First-principles data

Tl2SnI4 (thallium tin iodide) [Cmmm] was studied in r2SCAN+rVV10, where its iodine 5p occupation number per atom equals 5.2 and its VBM-referenced center of mass of the occupied I 5p partial DOS equals -2.01 eV.

Within r2SCAN meta-GGA, La5CoAl2 intermetallic [Pbam] is found to have an aluminum 3p occupation number per atom of 2.1 and an occupied Al 3p band center relative to the Fermi level of -1.05 eV.

Within r2SCAN meta-GGA, Ti12CuIn3 [P4/mmm] is found to have an indium 5p occupation number per atom of 2.8 and an occupied In 5p band center relative to the Fermi level of -2.49 eV.

SrAl2Te4 (strontium aluminum telluride) [I4/m] was studied in r2SCAN+rVV10, where its aluminum 3p occupation number per atom equals 1.8, its tellurium 5s occupation number per atom equals 1.7, its VBM-referenced center of mass of the occupied Te 5s partial DOS equals -10.33 eV, its tellurium 5p occupation number per atom equals 4.6 and its VBM-referenced center of mass of the occupied Te 5p partial DOS equals -1.80 eV.

ScZr2Rh [Immm] was studied in r2SCAN meta-GGA, where its scandium 3d occupation number per atom equals 1.7, its occupied Sc 3d band center relative to the Fermi level equals -1.74 eV, its zirconium 4d occupation number per atom equals 3.1, its occupied Zr 4d band center relative to the Fermi level equals -1.87 eV, its rhodium 4d occupation number per atom equals 8.3 and its occupied Rh 4d band center relative to the Fermi level equals -3.11 eV.

Within r2SCAN+rVV10, EuRuB (europium ruthenium boride) [P4/nmm] is found to have a boron 2p occupation number per atom of 2.3 and an occupied B 2p band center relative to the Fermi level of -3.44 eV.

NbRuRhGa intermetallic [F-43m] was studied in r2SCAN meta-GGA, where its niobium 4d occupation number per atom equals 4.0, its occupied Nb 4d band center relative to the Fermi level equals -3.84 eV, its ruthenium 4d occupation number per atom equals 7.4, its occupied Ru 4d band center relative to the Fermi level equals -3.11 eV, its rhodium 4d occupation number per atom equals 8.2 and its occupied Rh 4d band center relative to the Fermi level equals -3.73 eV.

Within r2SCAN+rVV10, C7H5Cl5OTi [P-1] is found to have a titanium 3d occupation number per atom of 2.2, a VBM-referenced center of mass of the occupied Ti 3d partial DOS of -2.67 eV, a hydrogen 1s occupation number per atom of 0.7, a VBM-referenced center of mass of the occupied H 1s partial DOS of -4.89 eV, a carbon 2p occupation number per atom of 2.7 and a VBM-referenced center of mass of the occupied C 2p partial DOS of -4.12 eV.

Within r2SCAN meta-GGA, PdAsO4 [Pnc2] is found to have an oxygen 2p occupation number per atom of 4.8 and a VBM-referenced center of mass of the occupied O 2p partial DOS of -4.55 eV.

Mg17RhAl11 intermetallic [Cm] was studied in r2SCAN meta-GGA, where its rhodium 4d occupation number per atom equals 8.8, its occupied Rh 4d band center relative to the Fermi level equals -2.60 eV, its aluminum 3p occupation number per atom equals 3.1 and its occupied Al 3p band center relative to the Fermi level equals -3.17 eV.

Hf5NiSn3 intermetallic [P6_3/mcm] was studied in r2SCAN meta-GGA, where its hafnium 5d occupation number per atom equals 3.2, its occupied Hf 5d band center relative to the Fermi level equals -2.02 eV, its nickel 3d occupation number per atom equals 8.8, its occupied Ni 3d band center relative to the Fermi level equals -2.33 eV, its tin 5s occupation number per atom equals 1.3 and its occupied Sn 5s band center relative to the Fermi level equals -8.05 eV.

Within r2SCAN meta-GGA, Ti4CuGe3 (titanium copper germanide) [I4/mcm] is found to have a germanium 4p occupation number per atom of 3.3 and an occupied Ge 4p band center relative to the Fermi level of -3.45 eV.

Within r2SCAN meta-GGA, Mn3RhPt4 intermetallic [Cmmm] is found to have a manganese 3d occupation number per atom of 5.5, an occupied Mn 3d band center relative to the Fermi level of -3.02 eV, a rhodium 4d occupation number per atom of 8.4, an occupied Rh 4d band center relative to the Fermi level of -2.30 eV, a platinum 5d occupation number per atom of 9.0 and an occupied Pt 5d band center relative to the Fermi level of -3.52 eV.

M'-GdTaO4 was studied in r2SCAN meta-GGA, where its gadolinium 5d occupation number per atom equals 1.1, its VBM-referenced center of mass of the occupied Gd 5d partial DOS equals -2.76 eV, its gadolinium 4f occupation number per atom equals 7.1, its VBM-referenced center of mass of the occupied Gd 4f partial DOS equals -1.99 eV, its tantalum 5d occupation number per atom equals 2.3 and its VBM-referenced center of mass of the occupied Ta 5d partial DOS equals -3.44 eV.

Ca2Ni7GaP3 (calcium nickel gallium phosphide) [I-4m2] was studied in r2SCAN meta-GGA, where its phosphorus 3p occupation number per atom equals 4.2 and its occupied P 3p band center relative to the Fermi level equals -4.27 eV.

NiFeSe2 (nickel iron selenide) [P-4m2] was studied in r2SCAN+rVV10, where its nickel 3d occupation number per atom equals 8.8, its occupied Ni 3d band center relative to the Fermi level equals -1.99 eV, its iron 3d occupation number per atom equals 6.5, its occupied Fe 3d band center relative to the Fermi level equals -3.35 eV, its selenium 4p occupation number per atom equals 4.6 and its occupied Se 4p band center relative to the Fermi level equals -3.83 eV.